Simulation summary

O4 Pb1 Pu1 (space group No. 57) by r2SCAN meta-GGA -> magnetization M 0.3 μ_B/atom
As1 Ba1 Bi1 Rh1 (space group No. 129) by r2SCAN+rVV10 -> magnetization M 0.1 μ_B/atom